First-principles data

Within r2SCAN, a neutral sulfur vacancy defect in spinel Ni₃S₄ (Ni-rich environment, 28 atoms per supercell) is found to have a defect formation enthalpy ΔH_f of 0.62 eV.
A 2D slab of W₂Se₃Te (space group Pmn2₁, #31) (1 layer thick) was studied in LDA (remark: doubtful: it includes the strain energy of another functional's geometry), where its formation energy equals -0.41 eV/atom.
the HfMoFe₂Sb₂ (11-20) surface (space group R3m, #160) (8.4 Å thick) was studied in RPBE+U (remark: doubtful), where its work function Φ equals 4.02 eV.
Within PBEsol, the (010) surface of CrB-type YGe (space group Cmcm) (5.4 Å film) is found to have a γ_surf of 1.11 J/m2.